DFT results

RPBE//rev-vdW-DF2 run on Ir(C2H4)2 adsorbed on Ir(211) (remark: the same calculation in rev-vdW-DF2 missed its lab check) finished: E_form (ref. Ir(s), CH4(g), H2(g)) = 3.41 eV
HSE06-D3(BJ)//r²SCAN+rVV10 with a ωB97M-V cluster correction run on H-covered Si(111) with one adatom bound to each topmost Si, etch step (*Si)Si(OH)3 + H2O(g) + NH3(g) → *SiH + NH3(g) + Si(OH)4(g) (H2O breaking the last Si-Si back bond, with NH3 as the proton's relay; once the site has reacted with 2 H2O), 1.15 nm² cell (remark: not checked against measurements; may include the relief of strain in an etched pit) finished: reaction energy from separated reactants to separated products = -1.45 eV, energy change on forming the adsorbed products from the separated reactants = -2.07 eV, energy to remove the two co-adsorbed product molecules to the gas phase = 0.62 eV
ωB97M-V//ωB97X-D3(BJ) run on gas-phase dissociation GaCl(NMe2)⁺ → GaCl⁺ + NMe2 (remark: not checked against measurements) finished: dissociation energy at 0 K = 3.45 eV
harmonic transition-state theory on rev-vdW-DF2 run on the reaction N(CH3)2* → CH3NCH2* + H* on N/Ti-terminated TiN(100) (remark: this method missed its lab check on barriers; the saddle has no imaginary mode on a rigid slab) finished: base-10 logarithm of the forward reaction rate constant in s⁻¹ at 200 °C = 2.9, base-10 logarithm of the forward reaction rate constant in s⁻¹ at 300 °C = 4.5, base-10 logarithm of the forward reaction rate constant in s⁻¹ at 400 °C = 5.7, base-10 logarithm of the per-site reverse rate constant in s⁻¹ at 300 °C and unit coverages = 12.5
r²SCAN run on InGaZnO4 (P2/m), H-vacancy pair (H_i–Vac_O), Ga and Zn ordered in rows, charge +1, on the O site with 2 Ga at 1.88 to 2.15 Å and 2 Zn at 1.97 Å, atom: Zn with 4 O at 1.96 to 2.20 Å, 2.0 Å from the defect finished: ground-state Bader charge of Zn = 1.27 e, shift in the QTAIM atomic charge of Zn from its value in the defect-free crystal = -0.06 e
LC-ωPBE-D3(BJ)/SMD//B3LYP-D4 run on aqueous cleavage of the In-O bond of In(OH)2(H2O)-OZn(OH)(H2O)2 (a cluster model of an oxide of In, Ga, Zn or Sn, such as IGZO or ITO) by HF, 3 further explicit waters, etchant at 1 mol/L, a path on which the metal first binds the new group (remark: this method missed its lab check; includes the metal's uptake of water; the metal may hold too few waters; forms with a further bridge, which can be much lower, were left out) finished: G_rel of the reactant complex (RC) at 25 °C, with the infinitely separated reactants set to zero = -35.3 kJ mol⁻¹, relative Gibbs energy of TS1 (In-F formation, 25 °C, separated reactants taken as zero) = 1.6 kJ mol⁻¹, free-energy difference at 25 °C (first intermediate, with the bond intact and a non-water entering group attached to the metal, minus separated reactants) = -40.8 kJ mol⁻¹, free energy of the second transition state (2 hydrogen transfers) with respect to the isolated reactants at 25 °C = -6.5 kJ mol⁻¹, relative Gibbs energy ΔG of INT2 (bond uncleaved, incoming non-water group bound to the metal, 25 °C, separated reactants as zero) = -9.2 kJ mol⁻¹, relative Gibbs energy of TS3 (In-O scission, 25 °C, separated reactants = 0) = -4.1 kJ mol⁻¹
HISS run on N on O's site in amorphous Ga-Zn oxide (Ga:Zn = 1:1), at an O site originally bonded to Ga at 1.84 Å, Ga at 1.86 Å, Zn at 1.94 Å, Fermi level at the conduction band minimum, against ½N2 and ½O2 (remark: a learned potential made the glass; not checked against measurements, and a related check on crystals missed; one site in one model) finished: formation energy in charge state +1 = 6.68 eV, formation energy in charge state -1 = 3.50 eV
harmonic transition-state theory on rev-vdW-DF2 run on the reaction SiCl2OH* → SiClOH* + Cl* on Si-terminated hexagonal MoSi2(10-11) (remark: this method missed its lab check on barriers) finished: base-10 logarithm of the forward reaction rate constant in s⁻¹ at 200 °C = 8.7, base-10 logarithm of the forward reaction rate constant in s⁻¹ at 300 °C = 9.5, base-10 logarithm of the forward reaction rate constant in s⁻¹ at 400 °C = 10.0, base-10 logarithm of the per-site reverse rate constant in s⁻¹ at 300 °C and unit coverages = 6.4
harmonic transition-state theory on r²SCAN+rVV10//rev-vdW-DF2 run on Mo(110) surface reaction step MoO2F2(s) + AlH3(s) → AlH3F(s) + MoO2F(s), with (s) denoting an adsorbed surface species (remark: the same calculation in rev-vdW-DF2 missed its lab check on barriers; a much lower path may exist; DFT didn't follow the whole path; a reactant or product has no intact minimum) finished: base-10 logarithm of the per-site forward rate constant in s⁻¹ at 200 °C and unit coverages = -0.2, base-10 logarithm of the per-site forward rate constant in s⁻¹ at 300 °C and unit coverages = 2.0, base-10 logarithm of the per-site forward rate constant in s⁻¹ at 400 °C and unit coverages = 3.6
r²SCAN+rVV10 run on Hf(OMe)4 adsorbed on bare β-Mo2N(001), coverage 0.69 per nm², intact (remark: the surface is metastable, as it has a lower form) finished: total Bader charge summed over the adsorbate atoms, net of nuclear charge = -0.66 e, ΔΦ_ads = -0.86 eV
LAK on r²SCAN geometries run on β polymorph of Ga2O3 (C2/m) with 9.5×10²⁰ hafnium atoms per cm³ in place of 2.5% of its gallium atoms, periodic array of neutral dopants, site beside 6 O, at the undoped r2SCAN lattice, no spin-orbit coupling (remark: the same calculation in HSE06 missed its lab check) finished: computed doping-induced band gap change between the host-like band edges = 0.071 eV
r²SCAN run on Ru substituting for Ni at the (110) twin boundary in MnP-type NiSi, substituting on the most open Ni site, one solute atom per 0.68 nm² (remark: not checked against measurements) finished: segregation energy relative to a substitutional site in bulk NiSi (negative = favorable segregation) = -0.10 eV
r²SCAN+rVV10 run on Si0.5Ge0.5(100)-(2×1) surface, each dimer atom capped by one F, etch step (*Ge)(*GeF)(*Si)SiF + HF(g) → (*Ge)(*Si)SiF2 + *GeHF (HF breaking the Si-Ge dimer bond), at a site where one Si atom starts bonded to F at 1.59, Si at 2.36, Ge at 2.39, Ge at 2.47 Å, 1.22 nm² cell (remark: not checked against measurements; one random arrangement of the alloy) finished: reactant adsorption energy before reaction (negative means binding) = -0.50 eV, reaction energy from the separated reactants to the product = -1.78 eV
transition-state theory on ωB97M-V//r²SCAN+rVV10 run on a-Al2O3 slab with 7.2 surface OH per nm², imidazole adsorbed, 1.11 nm² cell, gas at 10 Pa (remark: not checked against measurements; one patch of a glass that a learned potential made; the slab has a lower form) finished: log₁₀ of the equilibrium fractional surface coverage of the undissociated molecule at 250 °C, reactions excluded = 0.0
r²SCAN+rVV10//rev-vdW-DF2 run on surface reaction C2H5_ads → C2H4_ads + H_ads on CoSi2(110), Co/Si termination (remark: not checked against measurements) finished: reaction energy relative to isolated adsorbed species, without coadsorbate interactions = -0.25 eV
transition-state theory on r²SCAN+rVV10 (no better than guessing on published processes) run on bare Ru(0001) versus amorphous SiO2 with 4.1 OH per nm², initial uptake of MoCl5 after the inhibitor 3-hexyne (100 Pa; a layer with a one-molecule gap in each cell wherever it stays), precursor at 10 Pa (remark: this method missed its lab check on sticking probabilities; first steps on ideal surfaces, not a film's selectivity; one patch of a glass that a learned potential made; the slab has a lower form; this approach missed its lab check on selectivity; uptake on Ru(0001) may be too high; uptake on SiO2 may be too low) finished: log10[uptake rate on Ru(0001) / uptake rate on SiO2] at 250 °C = 1.0, log10[uptake rate on Ru(0001) / uptake rate on SiO2] at 400 °C = 1.8, log10[uptake rate on Ru(0001) / uptake rate on SiO2] at 550 °C = 2.2
GGA-PBEsol run on wurtzite GaN with Lu on 16.7% of the cation sites, (0001) film at -3% biaxial strain, one quasi-random Ga40Lu8N48 cell (remark: not checked against measurements) finished: lattice constant a = 3.171 Å, unit-cell parameter c = 5.359 Å
r²SCAN run on hexagonal La2O3, H-vacancy pair (H_i–Vac_La), charge -2 finished: Q_O (Bader, single atom at r = 1.5 Å from the defect centre) = -1.39 e, mean Bader charge on 2 O atoms at 2.7 Å from the defect centre = -1.34 e, Q_O (Bader, single atom at r = 2.9 Å from the defect centre) = -1.42 e, Q_O (Bader, single atom at r = 3.0 Å from the defect centre) = -1.42 e, Q_O (Bader, single atom at r = 3.2 Å from the defect centre) = -1.37 e, mean Bader charge on 3 La atoms at 3.5 Å from the defect centre = 2.09 e
HISS run on monoclinic HfO2, interstitial F (F_i), net spin 2 μB at charge +1 and 1 μB at charge 0, in a metastable form at charge 0 (remark: the same atoms are lower as another defect) finished: mass-weighted displacement ΔQ between charge states +1 and 0 = 3.73 amu^½ Å, maximum ionic displacement between the +1 and 0 charge states = 0.40 Å
ωB97M-V without VV10//ωB97X-D3(BJ) run on gaseous AlMe3(AsH3), name: (arsine)trimethylaluminium finished: μ_tot = 3.05 D
PBEsol + Boltzmann transport with a constant mean free path run on Hf5Ge3 (P63/mcm), r2SCAN structure (remark: not checked against measurements) finished: three-axis average of the transverse orbital MR at a field-mean free path product of 100 T nm = 2.3 %, three-axis average of the transverse orbital MR at a field-mean free path product of 1000 T nm = 43 %, orbital Δρ/ρ (B ∥ I, three-axis average, Bℓ = 100 T nm) = 1.0 %, orbital Δρ/ρ (B ∥ I, three-axis average, Bℓ = 1000 T nm) = 16 %
PBEsol (partly with r²SCAN force constants) + T-matrix and Boltzmann transport run on zinc blende GaAs, substitutional Cd impurity at the Ga site (CdGa), charge -1, no free-carrier scattering, 1e20 defects/cm³ (remark: the same calculation in r2SCAN missed its lab check on dopants that give free carriers; the defect's scattering is probably a little low) finished: lattice thermal conductivity at 300 K with defect scattering from force-constant changes only = 27.0 W m⁻¹ K⁻¹
GGA-PBEsol run on (Ca, Ti)-codoped w-AlN with Ca on 16.7% and Ti on 16.7% of cation sites, (0001) film at +3% biaxial strain, one quasi-random Al32Ca8Ti8N48 cell (remark: not checked against measurements) finished: lattice constant a = 3.352 Å, unit-cell parameter c = 4.921 Å
RPBE//rev-vdW-DF2 run on CH2CH* fragmentation step giving CH2* + CH* on a θ-CuAl2(001) slab terminated by Al finished: Ea from the adsorbed reactant = 1.61 eV
r²SCAN run on amorphous indium-gallium oxide (3:1 In:Ga), In atom (bonded to 5 O and 1 H; to 5 O without the defect; 1.97 Å from the defect) at an O vacancy holding one H (charge +1; as H on metal; the missing O was bonded to 3 In and 1 Ga; nearest metals In at 2.0 Å, In at 2.2 Å, In at 2.3 Å, Ga at 2.9 Å and In at 3.7 Å) (remark: not checked against measurements; a learned potential made the glass; without the cell's charged background, about 0.2 eV higher per unit of positive charge; with the core hole its sign may differ) finished: initial-state In 1s core-level binding energy shift relative to the In average in the defect-free film = 0.19 eV, In 1s binding energy shift in the initial-state approximation, relative to the same atom without the defect = 0.25 eV
LDA run on (Zn, Ti)-codoped w-GaN with Zn on 12.5% and Ti on 12.5% of cation sites, stress-free, one quasi-random Ga36Zn6Ti6N48 cell, single domain (remark: the same calculation in r2SCAN+rVV10 missed its lab check) finished: piezoelectric charge coefficient (d33) = 4.7 pm/V, piezoelectric charge coefficient (d31) = -2.2 pm/V, piezoelectric charge coefficient (d15) = -3.2 pm/V, effective d33,f of a film clamped by its substrate, along c = 3.15 pm/V
r²SCAN+rVV10 run on polar orthorhombic HfO2 (space group 29) with cation-site Ca at 3.12% and compensating O vacancies on 1.56% of the O sublattice, (001) film at -2% biaxial strain, one quasi-random Hf31CaO63 cell finished: effective coordination number of Ca = 5.9, average bond length of Ca = 2.270 Å, effective coordination number of Hf = 6.7, average bond length of Hf = 2.112 Å, effective coordination number of O = 3.4, average bond length of O = 2.113 Å
r²SCAN on HSE06 geometries run on alpha-quartz SiO2 (P3221), Cr on Si's site, charge 0, spin 1, about C2 symmetry, nucleus: O with 1 Si at 1.62 Å and 1 Cr at 1.74 Å, 1.74 Å from the atom with the most spin, mean of 2 alike, the higher in isotropic coupling's size of 2 such (remark: in a test radical the isotropic part was over 25% off the all-electron value) finished: isotropic ¹⁷O HFCC = -0.93 MHz, axial component of the ¹⁷O hyperfine tensor, (A∥ − A_iso)/2 = 2.92 MHz
r²SCAN-D4//ωB97X-D3(BJ) run on gaseous Ir(OH)2⁻, triplet, anion of: dihydroxoiridium (remark: the singlet is spin-contaminated, so the true gap is probably about twice this) finished: singlet–triplet splitting ΔEST (singlet minus triplet, no ZPE) = 0.23 eV
HSE06 on r²SCAN+rVV10 geometries run on α-In2Se3-structured In2S3 single layer, relaxed from a polar start, fourfold metal below and sixfold above (remark: not checked against measurements; another form is lower than the polar one) finished: computed energy band gap = 2.08 eV
DD-r²SCAN run on HfZrO4 (Pc), substitutional W impurity at the Hf site (WHf), an ordered alloy, in its lowest form at each charge (remark: the supercell may bias an open shell's anisotropy; not checked against measurements) finished: lowest of the three principal elastic dipole components, charge +1, Fermi level pinned to the VBM (positive = lattice dilation) = -8.9 eV, intermediate principal double-force moment of the defect (elastic dipole, positive = expansive), charge +1, Fermi level at the top of the valence band = -6.8 eV, P_max(q = +1, EF = E_VBM), largest eigenvalue of the elastic dipole tensor (positive = expansion) = -3.7 eV
scalar-relativistic PBE0 run on isolated neutral As–Lu diatomic system, lowest electronic state found, relative to the separate atoms (remark: not checked against measurements) finished: interatomic potential at 1.4 Å = 30.56 eV, interatomic potential at 1.5 Å = 19.61 eV, interatomic potential at 1.6 Å = 12.24 eV, interatomic potential at 1.8 Å = 3.528 eV, interatomic potential at 2 Å = -0.600 eV, interatomic potential at 2.2 Å = -2.241 eV